DFT results

Within PBE, the (110) surface plane of cubic Cu4OSe in P-43m, cubic (13.2 Å film) (remark: doubtful: it includes the strain energy of another functional's geometry) is found to have a specific surface energy of 0.20 J m⁻².

The (10-10) surface plane of hexagonal magnesium telluride in P6422, hexagonal (10.3 Å film) was studied in r2SCAN, where its specific surface energy equals 0.42 J m⁻².